Simulation summary

Q: What does DFT-PBE give for Fe₄Sr₃Li₃N₆ (space group P1)?
A: The maximum local magnetic moment is 1.78 μ_B, the magnetization is 0.01 T and the magnitude of the spin polarisation of the Fermi-level density of states is 10 %.

Q: What does r2SCAN+rVV10 give for FeSbS3 (space group Pm)?
A: The maximum local magnetic moment is 3.35 μ_B, the magnetization is 0.00 T and the energy change from FM to the most stable non-FM ordering is -449 meV per magnetic atom.

Task: estimate the r2SCAN+U result for PdCoK₂F₆ (space group P-1) (remark: the magnetic order is undecided).
Answer: maximum local magnetic moment 2.58 μ_B, magnetization 0.00 T and energy change from FM to the most stable non-FM ordering 0.0 meV per magnetic atom

Q: What does DFT-r2SCAN give for ReFeN₂ (space group P6₃/mmc)?
A: The maximum local magnetic moment is 3.16 μ_B, the magnetization is 0.99 T, the magnitude of the spin polarisation of the Fermi-level density of states is 46 % and the energy change from FM to the most stable non-FM ordering is 18.5 meV per magnetic atom.